DFT results

Cd4SSe2Te (Pmm2) / PBEsol / electron effective mass 0.05 m0
double perovskite MgLa<sub>2</sub>TiO<sub>6</sub>, under uniaxial strain of +1.6% in the [100] direction / PBEsol / electron effective mass 2.03 m0
orthorhombic Ba<sub>2</sub>TiPbO<sub>6</sub> (Amm2, no. 38), ε<sub>biax</sub> = +2.4% in the (100) plane / PBEsol (remark: doubtful) / electron effective mass 0.88 m0
tetragonal SrAl<sub>2</sub>HfO<sub>6</sub> (P4/mmm, no. 123) / r²SCAN / electron effective mass 0.60 m0
MoO3, sheet, -1.5% biaxial strain in its plane / PBE (remark: doubtful: the result may have an error that comes from the set-up or the analysis) / electron effective mass 0.53 m0
rhombohedral Mg<sub>4</sub>ZnO<sub>5</sub> (R-3m, no. 166), ε<sub>biax</sub> = +3% in the (10-10) plane / PBE / electron effective mass 0.33 m0
Cs6ZnSnS6 (Cm) / PBEsol / electron effective mass 0.42 m0
rhombohedral Na<sub>3</sub>LiCl<sub>3</sub>I (R3m, no. 160), ε<sub>biax</sub> = -1% in the (0001) plane / PBEsol / electron effective mass 0.38 m0
rhombohedral ZnSnCl<sub>6</sub> (R-3, no. 148) / WC / electron effective mass 0.51 m0
orthorhombic SnSi<sub>4</sub>Ge<sub>5</sub> (Imm2, no. 44) / r²SCAN (remark: doubtful) / electron effective mass 0.26 m0
PbTiBr<sub>6</sub>, two-dimensional (2D) nanosheet / GLLB-SC / electron effective mass 4.12 m0
MgZnHf2O6 (R3), -0.8% biaxial strain in the (0001) plane / r²SCAN / electron effective mass 1.54 m0
LaHfNO2 (Pmma) / r²SCAN / electron effective mass 0.56 m0
tetragonal BeSnO<sub>2</sub> (I-42d, no. 122) / mBJ / electron effective mass 0.53 m0
Mo3WSe8 (Imm2), +2.4% biaxial strain in the (010) plane / PBE+D3(BJ) (remark: doubtful) / electron effective mass 0.62 m0
monoclinic Mo<sub>4</sub>SeTe<sub>7</sub> (Pm, no. 6), (001) biaxial strain, ε<sub>∥</sub> = +3%, ε<sub>⊥</sub> = 0 / LDA / electron effective mass 0.76 m0